We ran r2SCAN on the bound O–vacancy pair, with the vacancy on the C site, in cubic TaC (tantalum carbide) in #225 (O uptake from H$_{2}$O with H$_{2}$ evolution, at a site bordered by 6 Ta, counting the cost of creating the vacancy by moving one C to its elemental phase) (remark: not checked against measurements) and found that its heat of solution without zero-point correction is 0.03 eV and its E$_{sol}$ (with ZPE) is -0.22 eV.
We ran PBEsol ΔSCF on r2SCAN+rVV10 geometries on an N atom (bonded to 3 Ir of the surface) of adsorbed atomic N on O-covered Ir(111) (0.25 ML, fcc sites, 2×2) (coverage = 0.98/nm2) and found that its binding energy E$_{b}$ of the nitrogen 1s level with respect to the Fermi energy after calibration to one experimental line is 397.44 eV.
We ran rev-vdW-DF2 on the surface step CHCHCHCH(C)O* + O* → CHCCHCH(C)O* + OH* on the (111) face of molybdenum (remark: not checked against measurements) and found that its ΔE$_{rxn}$ (species adsorbed separately) is 0.65 eV.
When SiH(ads) on Co(0001) (slab cell with a surface area of 0.85 nm²) is calculated with rev-vdW-DF2, the electron work function at a surface coverage of 14.1 nm⁻² is 4.39 eV, the q$_{Bader}$ per adsorbate (average, 14.1 nm⁻²) is 0.23 e, the electron work function at a surface coverage of 15.3 nm⁻² is 4.44 eV, the q$_{Bader}$ per adsorbate (average, 15.3 nm⁻²) is 0.21 e, the electron work function at a surface coverage of 18.8 nm⁻² is 4.35 eV and the q$_{Bader}$ per adsorbate (average, 18.8 nm⁻²) is 0.13 e.